Simulation summary

crystal; space group; case; method; remark; result
IrAl; Pm-3m; free-standing 1.85 nm diameter [100] nanowire, 60 atoms per repeat, as Al30Ir30, 300 K, current along the wire; PBEsol on rescaled r²SCAN geometries; "not checked against measurements; the k-mesh may miscount a channel"; "ballistic conductance 22.9 G₀; ballistic conductance per cross-sectional area 0.661 ×10¹⁵ S/m²; ratio to the bulk's ballistic conductance per area 1.93; ratio to the bulk's conductivity (at the same constant relaxation time) 1.62"
IrSi; No. 62; freestanding 0.59-nm-diameter nanowire oriented along the [001] direction, 12-atom Ir6Si6 repeat unit, axial transport at 300 K; RPBE on rescaled r²SCAN geometries; "not checked against measurements; partly reconstructed from the ideal cut; its moments gain little, and may vanish with more k-points"; "ballistic conductance 2.35 G₀; ballistic conductance per cross-sectional area 0.658 ×10¹⁵ S/m²; ratio to the bulk's ballistic conductance per area 2.03; ratio to the bulk's conductivity (at the same constant relaxation time) 3.12; share of the ballistic conductance in the majority spin channel 57 %"
Os; P63/mmc; free-standing 2.12 nm diameter [2-1-10] nanowire, 69 atoms per repeat, 300 K, current along the wire; PBEsol on rescaled r²SCAN geometries; "not checked against measurements; the k-mesh may miscount a channel"; "ballistic conductance (Fermi level shifted by -0.2 eV) 54.1 G₀; ballistic conductance (Fermi level shifted by -0.1 eV) 55.2 G₀; ballistic conductance (Fermi level shifted by +0.1 eV) 55.4 G₀; ballistic conductance (Fermi level shifted by +0.2 eV) 56.0 G₀"
NbSi2; No. 180; freestanding 0.65-nm-diameter nanowire oriented along the [0001] direction, 15-atom Nb5Si10 repeat unit, axial transport at 300 K; r2SCAN; "not checked against measurements; partly reconstructed from the ideal cut"; "ballistic conductance 2.48 G₀; ballistic conductance per cross-sectional area 0.576 ×10¹⁵ S/m²; ratio to the bulk's ballistic conductance per area 1.70; ratio to the bulk's conductivity (at the same constant relaxation time) 1.39"
NiSi; No. 62; freestanding 0.47-nm-diameter nanowire oriented along the [001] direction, 8-atom Ni4Si4 repeat unit, axial transport at 300 K; r2SCAN; "not checked against measurements; magnetic here, unlike the bulk, perhaps spuriously"; "ballistic conductance (Fermi level shifted by -0.2 eV) 2.03 G₀; ballistic conductance (Fermi level shifted by -0.1 eV) 2.00 G₀; ballistic conductance (Fermi level shifted by +0.1 eV) 2.01 G₀; ballistic conductance (Fermi level shifted by +0.2 eV) 2.18 G₀"
Pd2Si; No. 189; freestanding 0.79-nm-diameter nanowire oriented along the [0001] direction, 12-atom Pd8Si4 repeat unit, axial transport at 300 K; RPBE on rescaled r²SCAN geometries; "not checked against measurements; very sensitive to the Fermi level"; "ballistic conductance 2.68 G₀; ballistic conductance per cross-sectional area 0.418 ×10¹⁵ S/m²; ratio to the bulk's ballistic conductance per area 0.880; ratio to the bulk's conductivity (at the same constant relaxation time) 0.368"
Mo; No. 229; freestanding 0.86-nm-diameter nanowire oriented along the [111] direction, 10-atom repeat unit, axial transport at 300 K; PBEsol + non-self-consistent spin-orbit coupling on rescaled r²SCAN geometries; "not checked against measurements; functionals differ widely on its moments; the k-mesh may miscount a channel"; "ballistic conductance (Fermi level shifted by -0.2 eV) 9.00 G₀; ballistic conductance (Fermi level shifted by -0.1 eV) 9.59 G₀; ballistic conductance (Fermi level shifted by +0.1 eV) 11.7 G₀; ballistic conductance (Fermi level shifted by +0.2 eV) 13.8 G₀"
CoSi2; No. 225; freestanding 0.85-nm-diameter nanowire oriented along the [100] direction, 24-atom Co8Si16 repeat unit, axial transport at 300 K; r2SCAN; "not checked against measurements; magnetic here, unlike the bulk, perhaps spuriously; functionals differ widely on its moments; very sensitive to the Fermi level; a lower magnetic state may have been missed"; "ballistic conductance (Fermi level shifted by -0.2 eV) 2.46 G₀; ballistic conductance (Fermi level shifted by -0.1 eV) 2.13 G₀; ballistic conductance (Fermi level shifted by +0.1 eV) 2.52 G₀; ballistic conductance (Fermi level shifted by +0.2 eV) 3.22 G₀"
AlRh; No. 221; freestanding 0.95-nm-diameter nanowire oriented along the [100] direction, 16-atom Al8Rh8 repeat unit, axial transport at 300 K; PBEsol + non-self-consistent spin-orbit coupling on rescaled r²SCAN geometries; not checked against measurements; "ballistic conductance (Fermi level shifted by -0.2 eV) 8.84 G₀; ballistic conductance (Fermi level shifted by -0.1 eV) 8.27 G₀; ballistic conductance (Fermi level shifted by +0.1 eV) 6.41 G₀; ballistic conductance (Fermi level shifted by +0.2 eV) 5.26 G₀"
NbAs; I41md; free-standing 0.61 nm diameter [110] nanowire, 8 atoms per repeat, as Nb4As4, 300 K, current along the wire; PBEsol on rescaled r²SCAN geometries; "not checked against measurements; partly reconstructed from the ideal cut"; "ballistic conductance (Fermi level shifted by -0.2 eV) 3.07 G₀; ballistic conductance (Fermi level shifted by -0.1 eV) 3.00 G₀; ballistic conductance (Fermi level shifted by +0.1 eV) 3.00 G₀; ballistic conductance (Fermi level shifted by +0.2 eV) 3.00 G₀"
Ta; No. 229; freestanding 0.65-nm-diameter nanowire oriented along the [100] direction, 6-atom repeat unit, axial transport at 300 K; RPBE on rescaled r²SCAN geometries; not checked against measurements; "ballistic conductance (Fermi level shifted by -0.2 eV) 6.06 G₀; ballistic conductance (Fermi level shifted by -0.1 eV) 7.14 G₀; ballistic conductance (Fermi level shifted by +0.1 eV) 7.73 G₀; ballistic conductance (Fermi level shifted by +0.2 eV) 8.45 G₀"
CoSi; No. 198; freestanding 0.43-nm-diameter nanowire oriented along the [100] direction, 6-atom Co3Si3 repeat unit, axial transport at 300 K; PBEsol on rescaled r²SCAN geometries; "not checked against measurements; partly reconstructed from the ideal cut; functionals differ widely on its moments"; "ballistic conductance (Fermi level shifted by -0.2 eV) 1.53 G₀; ballistic conductance (Fermi level shifted by -0.1 eV) 1.40 G₀; ballistic conductance (Fermi level shifted by +0.1 eV) 2.50 G₀; ballistic conductance (Fermi level shifted by +0.2 eV) 3.01 G₀"